Within DFT (r2SCAN), gold incorporated on the mercury sublattice in ordered Mg₀.₅Hg₀.₅In₂S₄ (space group F4̄3m) (1-in-4 replacement) is found to have an a of 10.85 angstrom, an average nearest-neighbor distance at the 4-coordinate dopant site of 2.473 angstrom and a relative variation of the volume per atom of -0.535 %.
PdNiSi₂ (space group P4mm) was studied in DFT (PBEsol), where its D(E) averaged from about 0.2 eV below to about 0.2 eV above EF equals 0.284 states/eV per atom and its average vF equals 6.378 10⁵ m/s.
The (11-20) surface of HfAuGa (space group P-6m2) (8.9 Å film) was studied in MACE-MPA-0 (machine-learned potential), where its surface energy σ equals 1.49 J/m².
Within DFT (PBEsol), a (0001) slab of α-titanium (space group P6₃/mmc) (film thickness 4.6 Å) is found to have an E_vac − EF of 4.33 eV. Experimentally, it has a work function of 4.45 eV (hcp, (0001) face).
Within DFT (PBEsol), a (010) slab of ordered NiGe₀.₅Si₀.₅ (space group Pmc2₁) (film thickness 5.6 Å) is found to have a surface energy σ of 2.19 J/m².
Within DFT (PBE), a neutral indium vacancy (next to 3 P and 1 Sb) in In₃Al₃P₂Sb₄ (space group P3m1) (36-atom simulation cell) is found to have a calculated ε(lowest unoccupied) − ε(highest occupied) of 0.000 eV.
TaWB₂ (space group R3̄m) was studied in DFT (PBE), where its D(E) averaged from about 0.4 eV below to about 0.4 eV above EF equals 0.339 states/eV per atom.
Within DFT (LDA), nickel incorporated on the iridium sublattice (site 1 of 2) in ZrMoIr₂Si₂ (space group Pmn2₁) (1-in-8 replacement) is found to have a D(E) averaged from about 0.4 eV below to about 0.4 eV above EF of 0.532 states/eV per atom.